Computed values

We ran r2SCAN meta-GGA on Heusler Fe2TiSn [Fm-3m] and found that its strongest Raman line is 215 cm-1.